{"formula": "SrCuCrS3", "sg": "No. 63", "case": "spins 120° spiral", "xc": "DFT-HSE06", "largest spin moment on one atom [μB]": 3.028}
{"formula": "Mg2Pt4AlGa3", "sg": "C2/c", "xc": "DFT-r2SCAN", "density [g/cm³]": 10.61, "mean distance to the nearest neighbour [Å]": 2.583, "lattice constant a [Å]": 8.059, "lattice constant b [Å]": 19.39, "lattice constant c [Å]": 5.867, "β of the conventional cell [°]": 133.3}